DFT results

Q: What does band alignment (HSE06, as a correction to r2SCAN+rVV10) give for the (110) surface plane of CdAs2 (cadmium diarsenide) (I4122) (remark: about 0.5 eV more on a face of like energy)?
A: The limiting margin for splitting neutral water by HSE06 at the most stable face is -0.74 eV.